At the HSE06 level, SrGa2B2N (space group I4/mmm) shows a formation energy of -0.3 eV/atom.
At the r²SCAN level, RhSrLiF6 (space group #149) shows a formation energy of -2.9 eV/atom.
According to PET-MAD-S 1.6 (machine-learned potential), ZrScN (space group #187) has a formation energy of -1.4 eV/atom.
According to LDA, Zr2AuAl2 (space group P4/mbm) (remark: doubtful: it includes the strain energy of another functional's geometry) has a formation energy of -0.6 eV/atom.
According to PBEsol, SnAlCuTe4 (space group #82) has a formation energy of -0.2 eV/atom.
At the TPSS level, Mo3Nb2Ta (space group #123) shows a formation energy of -0.2 eV/atom.
At the r2SCAN+rVV10 level, AuAg3Ca2 (space group #166) shows a formation energy of -0.3 eV/atom.
At the PET-MAD-S 1.6 (machine-learned potential) level, B2Al4N3As3 (space group #156) shows a formation energy of -0.3 eV/atom.
At the MS-B86bl level, AuBa2 (space group #38) shows a formation energy of -0.5 eV/atom.
At the PBEsol level, BiLi2NaBr6 (space group #148) shows a formation energy of -1.4 eV/atom.
According to r²SCAN, Hf3Ge3N8 (space group #166) (remark: doubtful: two programs disagree under PBEsol) has a formation energy of -0.8 eV/atom.
According to PBEsol, Ti3C2Si MAX phase has a formation energy of -0.9 eV/atom.
According to HSE06, Ir2YMgGe2 (space group #164) has a formation energy of -0.8 eV/atom.
According to HSE06, ZnRh2Sr (space group #166) has a formation energy of -0.4 eV/atom.
According to RPA@r2SCAN, InNiRhMg (space group #216) has a formation energy of -0.4 eV/atom.
In the lab, Ga2O3 (β, monoclinic, C2/m) shows a formation enthalpy of -1089.1 kJ/mol, or -2.2576 eV/atom. According to r²SCAN, α-Ga2O3 has a formation energy of -2.1 eV/atom.
According to AM05, VYOSe2 (space group #12) (remark: doubtful: it includes the strain energy of another functional's geometry) has a formation energy of -1.9 eV/atom.
According to r2SCAN+SOC, In2Cu5Au (space group #139) has a formation energy of 0.0 eV/atom.
At the r2SCAN+rVV10 level, Mo5FeGe2 (space group #115) (remark: doubtful: it includes the strain energy of another functional's geometry) shows a formation energy of 0.0 eV/atom.
According to HSE06, Al2Ti6O (space group #225) has a formation energy of -0.9 eV/atom.
At the OFR2 level, WNi2 (space group Immm) shows a formation energy of -0.1 eV/atom.
According to PBEsol, Pb3Hf2ZrO9 (space group P3m1) has a formation energy of -2.6 eV/atom.
According to HSE06, SnSbAsO6 (space group #149) has a formation energy of -1.3 eV/atom.
According to LDA, Sc3C (space group #167) has a formation energy of -0.3 eV/atom.
According to optB86b-vdW, Cu3AgPd2 (space group #123) has a formation energy of -0.1 eV/atom.
According to PBEsol, Zn5CuPd2 (space group #139) has a formation energy of -0.3 eV/atom.
According to r²SCAN, NbW2MoB4 (space group Amm2) has a formation energy of -0.5 eV/atom.
According to r2SCAN-L, VRu2WC4 (space group #25) (remark: doubtful: it includes the strain energy of another functional's geometry) has a formation energy of 0.0 eV/atom.
According to PET-OMat-S (machine-learned potential), Ga4Se2Te3S (space group #1) has a formation energy of -0.4 eV/atom.
At the HSE06 level, MnMo2V (space group #216) shows a formation energy of 0.4 eV/atom.
At the HSE06 level, Lu2Si2O7 (space group C2/m) (remark: doubtful: it includes the strain energy of another functional's geometry) shows a formation energy of -3.4 eV/atom.
According to LDA, ZnCu2SiSe2Te2 (space group #42) has a formation energy of -0.2 eV/atom.